DFT results

GaGeIr2O8 [#71] was studied in r2SCAN meta-GGA, where its net moment equals 0.00 μB/atom.
Within r2SCAN meta-GGA, a Cu12Ni5O(001) slab [#115] is found to have a surface energy of 0.17 J/m2.